First-principles data

Within LC-ωPBE-D3(BJ)/SMD//B3LYP-D4 with no outer waters, the reaction of aqueous SbF(OH)$_2$(H$_2$O) with HF to form SbF$_2$(OH)(H$_2$O)$_2$ (remark: not checked against measurements, and ωB97M-V/SMD's mean absolute error on binding constants is 8.1 log units) is found to have a log10(K$_{eq}$) at T = 25 °C of 4.0. the aqueous equilibrium [SiF2(OH)3]⁻ + HF ⇌ [SiF3(OH)2]⁻ + H2O was studied in r2SCAN-D4/SMD//B3LYP-D4 with no outer waters (remark: not checked against measurements, and ωB97M-V/SMD's mean absolute error on binding constants is 8.1 log units), where its log10(K$_{eq}$) at T = 25 °C equals 8.3. the reaction of [NbO(OH)3(H2O)2] with C6H6O2 in water to give [NbO(C6H5O2)(OH)2(H2O)] and 2 H2O (ligand, in any protonation state: catecholate) was studied in ωB97M-V/SMD//B3LYP-D4 with 12 explicit outer waters (remark: not checked against measurements, and ωB97M-V/SMD's mean absolute error on binding constants is 1.8 log units), where its log10(K$_{eq}$) at T = 25 °C equals 4.3 and its standard molar Gibbs energy of reaction at 25 °C equals -24.8 kJ/mol. Within LC-ωPBE-D3(BJ)/SMD//B3LYP-D4 with no outer waters, the aqueous-phase ligand exchange between [Si(H$_3$SiO$_4$)(OH)$_3$] and H$_4$SiO$_4$ yielding [Si(H$_3$SiO$_4$)$_2$(OH)$_2$] + H$_2$O (ligand, in any protonation state: silicate) (remark: not checked against measurements, and ωB97M-V/SMD's mean absolute error on binding constants is 8.1 log units) is found to have a log10(K$_{eq}$) at T = 25 °C of 1.4. the aqueous equilibrium [NbO(OH)4(H2O)]⁻ + H3PO4 ⇌ [NbO(HPO4)(OH)2(H2O)]⁻ + 2 H2O (ligand, in any protonation state: phosphate) was studied in ωB97M-V/SMD//B3LYP-D4 with no outer waters (remark: not checked against measurements, and ωB97M-V/SMD's mean absolute error on binding constants is 8.1 log units), where its log10(K$_{eq}$) at T = 25 °C equals 14.2 and its standard molar Gibbs energy of reaction at 25 °C equals -80.8 kJ/mol. Within ωB97M-V/C-PCM//B3LYP-D4 with no outer waters, the aqueous equilibrium [Hf(OH)4(H2O)2] + H4SiO4 ⇌ [Hf(H3SiO4)(OH)3(H2O)2] + H2O (ligand, in any protonation state: silicate) (remark: not checked against measurements, and ωB97M-V/SMD's mean absolute error on binding constants is 8.1 log units) is found to have a log10(K$_{eq}$) at T = 25 °C of 5.6. Within ωB97M-V/SMD//B3LYP-D4 with no outer waters, [HfF$_5$(OH)]2- + HF = [HfF$_6$]2- + H$_2$O (aqueous) (remark: not checked against measurements, and ωB97M-V/SMD's mean absolute error on binding constants is 8.1 log units) is found to have a log10(K$_{eq}$) at T = 25 °C of 11.5 and a standard molar Gibbs energy of reaction at 25 °C of -65.6 kJ/mol. the aqueous-phase ligand exchange between [RuO(HO$_2$)(O$_2$)(OH)(H$_2$O)] and H$_2$O$_2$ yielding [RuO(HO$_2$)$_2$(O$_2$)(H$_2$O)] + H$_2$O (ligand, in any protonation state: peroxide) was studied in ωB97M-V/C-PCM//B3LYP-D4 with no outer waters (remark: not checked against measurements, and ωB97M-V/SMD's mean absolute error on binding constants is 8.1 log units; a ligand is largely a radical, so the oxidation state is only formal), where its log10(K$_{eq}$) at T = 25 °C equals 0.9.